Calculated properties

[LDA] In2Al4P3Sb3 (P3m1) (remark: doubtful: it includes the strain energy of another functional's geometry): enthalpy of formation = -0.22 eV atom⁻¹
[MACE-MPA-0 (machine-learned potential)] HfZrGa (P4/nmm): enthalpy of formation = -0.38 eV atom⁻¹
[LDA] HfPdAgAl (F-43m): enthalpy of formation = -0.53 eV atom⁻¹
[HSE06] AgAuAlGaSe4 (I-4): enthalpy of formation = -0.59 eV atom⁻¹